Compound, Functional, Remark, Result
Si₀.₂₆Te₀.₇₄ glass, r²SCAN+rVV10, a learned potential made the glass, ρ 4.705 g/cm^3; Young's modulus of elasticity 17.8 GPa; average coordination number 2.55; formation energy per atom (E_form) 0.0378 eV/atom
amorphous Sn50Zn30Zr20 oxide, r2SCAN, a learned potential made the glass, dielectric constant κ (static) 16.4
amorphous Zr39La22Si20Y19 oxide, r2SCAN, a learned potential made the glass, dielectric constant κ (static) 19.5
Zn₀.₇₅Sn₀.₂In₀.₀₅O₁.₂₃ glass, r²SCAN+rVV10, a learned potential made the glass, ρ 5.949 g/cm^3; Young's modulus of elasticity 101 GPa; mean cationic coordination number ⟨CN⟩ 4.60; mean bond distance 2.019 Å; formation energy per atom (E_form) -1.62 eV/atom
Zn₀.₅₆Sn₀.₂₄W₀.₂O₁.₆₄ glass, r²SCAN+rVV10, a learned potential made the glass, ρ 6.162 g/cm^3; Young's modulus of elasticity 81.0 GPa; mean cationic coordination number ⟨CN⟩ 4.88; mean bond distance 1.983 Å; formation energy per atom (E_form) -1.83 eV/atom
Ge₀.₃Sb₀.₂₂Te₀.₄₈ glass, r²SCAN+D3, a learned potential made the glass, formation energy per atom (ΔE_f) 0.0421 eV/atom
Al₀.₆₇Ta₀.₃₃O₁.₈₃ glass, r²SCAN with HSE06's shift, a learned potential made the glass, calculated E_Tauc 5.00 eV; real part of the refractive index at 633 nm 1.847
Si₀.₈₅La₀.₁₅O₁.₉₂₅ glass, r2SCAN, a learned potential made the glass, calculated band gap including tail states 4.64 eV
Ge₀.₂₉Sb₀.₁₉Te₀.₅₂ glass, r²SCAN with HSE06's shift, "a learned potential made the glass; this method failed a lab check: Tauc gap, between like materials", calculated E_Tauc 0.535 eV
amorphous Si70Ca24Al6 oxynitride with 68% N, r²SCAN with HSE06's shift, a learned potential made the glass, calculated E_Tauc 4.91 eV; real part of the refractive index at 633 nm 1.888
Ge₀.₂₄As₀.₂₄Se₀.₀₇₈S₀.₄₄₂ glass, a learned potential, -, ρ 3.345 g/cm^3; atomic density (N) 36.14 atoms/nm³; average coordination number 2.714
"Si–B–C–N glass (47 at.% Si, 15 at.% B, 14 at.% C and 24 at.% N, ρ = 2.261 g/cm³)", r²SCAN+rVV10, a learned potential made the glass, Young's modulus of elasticity 149 GPa; mean bond distance 1.917 Å; formation energy per atom (E_form) -0.233 eV/atom; P -5.0 GPa
Ge₀.₁₈Sb₀.₁₉Te₀.₁₈Se₀.₄₅ glass, r²SCAN+rVV10, a learned potential made the glass, ρ 4.973 g/cm^3; Young's modulus of elasticity 18.5 GPa; average coordination number 2.59; mean bond distance 2.570 Å; formation energy per atom (E_form) -0.133 eV/atom
Ge₀.₁₄Sb₀.₂S₀.₆₆ glass, r²SCAN with HSE06's shift, a learned potential made the glass, real part of the refractive index at 1550 nm 2.394
amorphous As19Ge17Te64, a learned potential, -, ρ 5.275 g/cm^3; atomic density (N) 29.35 atoms/nm³; average coordination number 2.643
Al₀.₆Zr₀.₂₉La₀.₁₁O₁.₆₄₅ glass, r²SCAN with HSE06's shift, a learned potential made the glass, calculated E_Tauc 5.52 eV; real part of the refractive index at 633 nm 1.899
Ga₀.₃Ge₀.₂₅As₀.₁₅Se₀.₃ glass, r²SCAN with HSE06's shift, "a learned potential made the glass; this method failed a lab check: Tauc gap, between like materials", calculated E_Tauc 0.889 eV
"Si-C-H glass (41 at.% C and 17 at.% H, balance Si, ρ = 1.916 g/cm³)", r2SCAN, a learned potential made the glass, dielectric constant κ (static) 7.18
Al₀.₅Ti₀.₂₅Ta₀.₂Hf₀.₀₅O₁.₈₅ glass, r²SCAN with HSE06's shift, a learned potential made the glass, calculated E_Tauc 4.38 eV; real part of the refractive index at 633 nm 1.991
amorphous Hf81Al13Si6 oxynitride with 35% N, r²SCAN+rVV10, a learned potential made the glass, ρ 8.814 g/cm^3; Young's modulus of elasticity 156 GPa; mean cationic coordination number ⟨CN⟩ 5.68; mean bond distance 2.080 Å; formation energy per atom (E_form) -2.88 eV/atom
Nb₀.₅Te₀.₅O₂.₂₅ glass, r²SCAN with HSE06's shift, a learned potential made the glass, calculated E_Tauc 3.79 eV; real part of the refractive index at 633 nm 2.170
glassy Fe₀.₆₆Ga₀.₁₂Ti₀.₀₈B₀.₁₄, r2SCAN, a learned potential made the glass, ρ 7.182 g/cm^3; average coordination number 12.1; mean bond distance 2.546 Å; formation energy per atom (E_form) -0.0310 eV/atom
amorphous Hf61Al29Si10 oxide, r²SCAN+rVV10, a learned potential made the glass, ρ 7.353 g/cm^3; Young's modulus of elasticity 144 GPa; mean cationic coordination number ⟨CN⟩ 5.65; mean bond distance 2.002 Å; formation energy per atom (E_form) -3.51 eV/atom
amorphous Fe74Sc14Si12, r2SCAN, a learned potential made the glass, ρ 6.319 g/cm^3; average coordination number 12.3; mean bond distance 2.662 Å; formation energy per atom (E_form) -0.0527 eV/atom